{"compound": "bare TiN(100)", "system": "reaction [C2H5S2]* + Ru(tmm)(CO)3 → [C2H5S2]Ru(tmm)(CO)2* + CO (Ru(tmm)(CO)3 = tricarbonyl(trimethylenemethane)ruthenium) at a full inhibitor layer of 1,2-ethanedithiol (bound by ethanedithiol → C2H5S2* + ½ H2; 3.4 per nm²), less one molecule per cell,, 1.78 nm² cell", "method": "optB88-vdW//r2SCAN+rVV10", "remark": "not checked against measurements; a higher saddle may lie on the way; an unconfirmed saddle; the reference layer relaxed to a lower form", "transition-state energy (relative to the separated reactants) [eV]": 0.64, "activation barrier (from the adsorbed state) [eV]": 1.64}
{"compound": "amorphous HfO2 film surface with an areal OH density of 6.7/nm²", "system": "reaction C7H8N* + H* → toluidine at a full inhibitor layer of p-toluidine (bound by toluidine + OH* → C7H8N* + H2O; 4.2 per nm²), 1.19 nm² supercell", "method": "ωB97M-V//r2SCAN+rVV10", "remark": "r2SCAN+rVV10 missed its lab check on layers' densities and losses; one patch of a glass that a learned potential made", "activation barrier [eV]": 0.76, "reaction energy (to the adsorbed products) [eV]": 0.31, "reaction energy (to the separated products) [eV]": 1.72, "desorption energy of the gaseous product [eV]": 1.41}